formula & symmetry & case & theory & work function φ [eV] \\
\hline
Ag3Au5 intermetallic & Cmmm & (221) surface plane & r2SCAN meta-GGA & 4.86 \\
scandium zirconium nitride ScZr4N & C2/c & (20-1) surface plane & r2SCAN meta-GGA & 4.14 \\
Ta4MoC4 & I4/m & (001) surface & r2SCAN meta-GGA & 3.72 \\
Ta5W3 intermetallic & P4/mmm & (214) surface plane & r2SCAN+rVV10 & 4.11 \\